Simulation summary

[DFT-PBEsol] ordered Hg0.5Zn0.5S, (11-20)-oriented film, about 8 Å thick (on the ordered crystal's own axes), with Te for the outermost S: mean nearest-neighbor separation = 2.373 angstrom, separation of the outermost nuclei along the surface normal = 7.555 angstrom, distance from a substituent to the closest unsubstituted atom of the slab = 2.571 angstrom